First-principles data

At the optB88-vdW//rev-vdW-DF2 level, CH3CH2CH3(ads) → CH3CH2CH2(ads) + H(ads) on TiSi(210) (Si termination, b < c < a setting) (remark: the same calculation in rev-vdW-DF2 missed its lab check) shows a transition-state energy relative to the adsorbed reactant of 1.14 eV and an apparent activation barrier, referenced to the gas-phase reactant of 0.65 eV. At the HISS level, a Si dangling bond (backed by three Si, a centre of the Pb family) near the interface of nitrided SiO2 on Si(001) (in the silicon, 1.0 Å away from interface 1) (remark: one site in one model; shallow levels aren't counted) shows an equilibrium trap charge state with EF at Ev of Si of 0.00 e and a stable charge q with the Fermi energy at the bottom of the Si conduction band of -1 e. According to LAK on r²SCAN geometries, a Ga atom (neighbours O at 1.81, 1.84, 1.85 and 1.89 Å; nearest metal Ga at 3.08 Å; 4.64 Å from the defect) at an O vacancy (charge +1; the missing O was bonded to 3 Ga; nearest metals Ga at 2.0 Å, Ga at 2.0 Å, Ga at 2.4 Å, In at 3.4 Å and Ga at 3.7 Å) in a-In-Ga-O (cation ratio In:Ga = 1:1) (remark: a learned potential made the glass; it may ionize in a larger cell; this form is never the stable one in HSE06) has a s-orbital spin population in the atom's PAW sphere of 0.006 electrons, a p component of the local spin magnetization in the PAW sphere of 0.005 electrons and a d-projected spin population within the atomic PAW sphere of 0.001 electrons. At the ωB97M-V/SMD//B3LYP-D4 level, the aqueous cleavage of the Si-O bond of Si(CH2Cl)(OH)2-OSiH3 (a cluster model of a low-k film or a silane's monolayer) by OH⁻ (3 additional explicit H₂O, etchant at 1 mol L⁻¹, associative reaction path) (remark: this method missed its lab check) shows an electronic energy change on forming the reactant complex from the isolated reactants of -92.7 kJ/mol, an electronic energy of the first transition state (Si–O bond formation with hydrogen transfer) with respect to the isolated reactants of -38.7 kJ/mol, an Eel(adduct intermediate) − Eel(separated reactants) of -83.6 kJ/mol, a ΔE(TS2, Si–O cleavage) relative to separated reactants of -51.9 kJ/mol and an electronic energy of the post-reactive complex measured from the reactants at infinite separation of -89.0 kJ/mol. At the PBEsol level, polar orthorhombic (Pca21) HfO2 with Sc on 6.25% of the cation sites and Nb on 6.25% of the cation sites (stress-free, one quasi-random Hf28Sc2Nb2O64 cell) (remark: not checked against measurements) shows a cell length a of 5.221 Å, a unit-cell edge b of 5.005 Å and a c-axis length of 5.033 Å. According to transition-state theory on HSE06-D3(BJ)//r²SCAN+rVV10, Mo(CO)6 adsorbed on a full inhibitor layer of trichloro(propyl)silane (bound by Si(nPr)Cl3 + H* → SiC3H7Cl2* + HCl; 2.6 per nm²) on NH2/NH-terminated amorphous Si3N4 (4.3 NH2/nm², 4.3 NH/nm²) (in-plane cell area 1.16 nm², pressure of the gas 10 Pa) (remark: not checked against measurements; one patch of a glass that a learned potential made; the slab has a lower form; with estimated vibrations) has a log10 of the fractional coverage of physisorbed or chemisorbed intact molecules in equilibrium with the gas at 250 °C, not counting reactions of -7.0. At the one-shot HSE06 on r²SCAN+rVV10 orbitals and geometries level, a Pbcn HfO2 (001) slab in vacuum (5 cation layers) (indices based on a 4.9 × 5.7 × 5.2 Å unit cell, bare surfaces) (remark: this method missed its lab check; the k-mesh can miss a band edge) shows an ionisation energy I from bulk Ev (mean of top and bottom faces) of 8.42 eV. According to PBEsol + non-self-consistent spin-orbit coupling on rescaled r²SCAN geometries, a free-standing 2.28 nm thick (001) film of TaP (I41md) (thickness: 16 atomic layers, surfaces: nonequivalent, top termination: Ta) (remark: functionals differ widely on its moments) has a density of states at the Fermi level of 0.355 states/(eV atom). At the r2SCAN level, an O atom (bonded to 1 In and 3 Ga; 3.04 Å from the defect) at an O vacancy (charge 0; the missing O was bonded to 1 In and 3 Ga; nearest metals In at 1.8 Å, Ga at 1.9 Å, Ga at 2.3 Å, Ga at 2.3 Å and Ga at 3.2 Å) in a-In-Ga-O (cation ratio In:Ga = 1:2) (remark: not checked against measurements; a learned potential made the glass; with the core hole its sign may differ) shows an initial-state ΔBE(O 1s) vs. the O mean in the defect-free film of -0.08 eV and an initial-state oxygen 1s core-electron binding energy minus that of the same atom without the defect of 0.01 eV. According to RPBE on r²SCAN+rVV10 geometries, a ferroelectric Pca2_1 Hf0.5Zr0.5O2(001) film sandwiched between Mo(110) electrodes under short-circuit conditions (8 cation monolayers, no alloy disorder, single-domain state, abrupt contacts to bcc Mo strained onto the film, P defined relative to centrosymmetric cubic fluorite) (remark: not checked against measurements) has a normal component of the electric field within the film (negative if directed against the polarisation) of -1.2 MV/cm. At the a collision-limit estimate on CCSD(T)//PBE0-D3(BJ) level, the gas-phase reaction AsH2(OSiMe3) → AsH2 + OSiMe3 (remark: not checked against measurements) shows an upper limit of log10 k∞ (k∞ in s⁻¹) at 200 °C of -18.8, an upper limit of log10 k∞ (k∞ in s⁻¹) at 300 °C of -12.3 and an upper limit of log10 k∞ (k∞ in s⁻¹) at 400 °C of -7.7. According to transition-state theory on rev-vdW-DF2//r²SCAN+rVV10, HfCl4 adsorbed on a full inhibitor layer of butylphosphonic acid (bound by BuPO3H2 → PC4H10O3* + ½ H2; 5.4 per nm²) on bare Cu(111) slab (in-plane cell area 1.48 nm², pressure of the gas 10 Pa) (remark: not checked against measurements; with estimated vibrations) has a log10 of the fractional coverage of physisorbed or chemisorbed intact molecules in equilibrium with the gas at 250 °C, not counting reactions of -10.8. According to ωB97M-V//ωB97X-D3(BJ), the gas-phase dissociation SiMeEt⁻ → SiMe⁻ + C2H5 (remark: not checked against measurements) has a dissociation energy (T = 0 K) of 2.71 eV. According to B3LYP-D4/C-PCM, the aqueous cleavage of the Si-O bond of Si(OH)3-OCH3 (a cluster model of deposited SiO2) by acid hydrolysis with H3O⁺ (3 additional explicit H₂O, etchant at 1 mol L⁻¹, associative reaction path) (remark: this method missed its lab check; probably too high, as the hydronium must stay beside the bond) has a free energy rise between the two structures that determine the ωB97M-V barrier (25 °C) of 75.1 kJ/mol. At the optB88-vdW//r²SCAN+rVV10 level, the reaction [C4H10O3P]H* + Hf(NMe2)4 → [C4H10O3P]Hf(NMe2)3* + HNMe2 (Hf(NMe2)4 = tetrakis(dimethylamido)hafnium) at a full inhibitor layer of butylphosphonic acid (bound by BuPO3H2 → PC4H10O3* + ½ H2; 5.4 per nm²), less one molecule per cell, on bare W(110) (1.48 nm² cell) (remark: not checked against measurements; a chelated product may be lower; a product has no bond to the surface, and might desorb; other bonds change too; the reference layer relaxed to a lower form) shows an overall reaction energy, separated reactants to separated products of -1.62 eV. According to PBEsol, half-Heusler LiInSn (F-43m) (r2SCAN structure) has a ballistic-limit conductance per cross-sectional area, current crossing the (001) plane of 0.0951 ×10¹⁵ S/m², a ballistic-limit conductance per cross-sectional area, current crossing the (110) plane of 0.0909 ×10¹⁵ S/m² and a ballistic-limit conductance per cross-sectional area, current crossing the (111) plane of 0.0881 ×10¹⁵ S/m².